Q: What does r²SCAN molecular dynamics give for one impact of a neutral 25 eV Ar atom on bare monoclinic HfO2(-111) (incident along the normal, aimed at a point 0.1 Å from the middle of the widest gap between the top atoms, on a line that passes 0.30 Å from O 2.0 Å below the top and 1.78 Å from Hf 1.5 Å below the top, slab at 0 K, depths below the host's highest atom, negative above it) (remark: one trajectory, not a mean)?
A: The projectile kinetic energy at 35.3 fs is 4.63 eV, the projectile kinetic energy at 55.5 fs is 3.36 eV, the projectile kinetic energy at 68 fs is 5.52 eV, the projectile kinetic energy at 80.2 fs is 6.59 eV, the projectile kinetic energy at 102.2 fs is 7.58 eV and the projectile kinetic energy at 113 fs is 7.61 eV.

Task: estimate the PBE0-D3(BJ)//ωB97X-D3(BJ) result for the reaction BHCl(g) → BH(g) + Cl(g) (remark: not checked against measurements).
Answer: BDE at 0 K 4.78 eV

Task: estimate the PBEsol ΔSCF on r²SCAN geometries result for C on As's site next to interstitial H in zinc-blende GaAs [F-43m] (charge 0, atom: As with 4 Ga at 2.40 to 2.48 Å, 3.5 Å from the defect) (remark: such values missed their lab check; one k-point can split like atoms by about 0.3 eV).
Answer: As 3d binding energy shift with respect to the pristine bulk 0.17 eV

Task: estimate the HSE06-D3(BJ)//r²SCAN+rVV10 result for the reaction Ni* + 2 Cl* + pyridine(g) → Ni vacancy + NiCl2(py)(g) (py = pyridine) at a top Ni atom (originally bonded to 5 Cl) on (10-14) NiCl2 (lateral cell area of 1.44 nm²) (remark: not checked against measurements).
Answer: ΔE_rxn per atom removed (overall reaction) 1.86 eV

Q: What does transition-state theory on HSE06-D3(BJ)//r²SCAN+rVV10 give for the reaction O-H* + HfCl4 → O-HfCl3* + HCl at a full inhibitor layer of butylphosphonic acid (bound by BuPO3H2 + OH* → PC4H10O3* + H2O; 3.4 per nm²) on a-TiO2 (4.1 OH/nm²) (1.46 nm² periodic slab, gas held at 10 Pa) (remark: not checked against measurements; a surface atom is drawn up, over an unknown barrier; from a constrained structure, not a true saddle; one patch of a glass that a learned potential made; other bonds change too; with estimated vibrations)?
A: The common logarithm of the net per-site reaction rate in s⁻¹ at 150 °C, competition from other reactions ignored is -26.6, the common logarithm of the net per-site reaction rate in s⁻¹ at 250 °C, competition from other reactions ignored is -19.1 and the common logarithm of the net per-site reaction rate in s⁻¹ at 350 °C, competition from other reactions ignored is -14.1.

Q: What does PBEsol give for Ca3Au [Pnma, orthorhombic] (r²SCAN meta-GGA geometry, axes labelled b, a, c from longest to shortest)?
A: The ballistic conductance per unit area across the (001) plane is 0.316 ×10¹⁵ S/m², the ballistic conductance per unit area across the (100) plane is 0.280 ×10¹⁵ S/m², the ballistic conductance per unit area across the (010) plane is 0.342 ×10¹⁵ S/m², the ballistic conductance per unit area across the (110) plane is 0.319 ×10¹⁵ S/m², the ballistic conductance per unit area across the (101) plane is 0.289 ×10¹⁵ S/m² and the ballistic conductance per unit area across the (011) plane is 0.329 ×10¹⁵ S/m².

Q: What does LAK on r²SCAN geometries give for GaAs (F-43m) with Ge on 3.7% of the As sites (8.1×10²⁰ cm⁻³) (periodic array of neutral dopants, at the undoped r2SCAN lattice, no spin-orbit coupling) (remark: not checked against measurements)?
A: The hole Fermi energy (Ev − EF) with the acceptors replaced by host atoms and their holes compensated by jellium is 0.246 eV.

Q: What does rev-vdW-DF2 give for the HBr(a) → Br(a) + H(a) dissociation step on the Si-terminated (112) facet of tetragonal WSi2 (remark: this method missed its lab check)?
A: The ETS − EIS, with the adsorbed reactant as initial state is 0.00 eV and the saddle-point energy with respect to the gaseous reactant is -0.30 eV.